Task: estimate the BLYP result for a Si substitutional on C (next to 1 Al) in Y$_{5}$Al$_{3}$C$_{4}$ (space group P4/mbm) (1 out of 16) (remark: doubtful: it includes the strain energy of another functional's geometry).
Answer: substitutional energy 2.03 eV

Task: estimate the DFT-r2SCAN result for an In substitutional on Al (site 2 of 3) in RuCo$_{2}$Ni$_{3}$Al$_{6}$ (space group P2/m) (doped with 4.17% indium).
Answer: DOS within ~0.4 eV of E$_{F}$ 0.350 states/eV per atom, spin polarisation near the Fermi level 18.11 %, total magnetic moment per cell 4.379 Bohr magnetons and maximum atom-resolved spin moment 0.698 Bohr magnetons